compound	space group	method	remark	energy of mixing from HgO and CdO in the Pnma structure [meV/atom]
Cd₅Hg₃O₈ (cadmium mercury oxide)	P1	LDA	doubtful: it includes the strain energy of another functional's geometry	-0.068
CdHgO₂ (cadmium mercury oxide)	Pmmn	rev-vdW-DF2	doubtful: two programs disagree under rev-vdW-DF2	60.83